First-principles data

Within PBEsol on HSE06 geometries, a Ru dopant on an Al site in wurtzite AlN (charge 0, spin 1/2, about C1 symmetry, nucleus: Al with 4 N at 1.86 to 1.89 Å, 3.21 Å from the atom with the most spin) (remark: the isotropic part lacks core polarization) is found to have an isotropic ²⁷Al HFCC of 29.2 MHz and a ²⁷Al anisotropic hyperfine constant b (A∥ = a + 2b) of 1.73 MHz.
A Mg dopant on an Al site next to the Al vacancy in theta-Al$_2$O$_3$ (charge -1, spin 3/2, on the Al site with 4 O at a mean 1.77 Å and the Al site with 6 O at a mean 1.93 Å, about Cs symmetry, nucleus: Al with 6 O at 1.82 to 1.95 Å, 4.78 Å from the atom with the most spin, mean of 2 alike) was studied in r2SCAN on HSE06 geometries (remark: the ground state is unsure; the isotropic part lacks core polarization), where its isotropic ²⁷Al HFCC equals -9.68 MHz and its ²⁷Al anisotropic hyperfine constant b (A∥ = a + 2b) equals 0.42 MHz.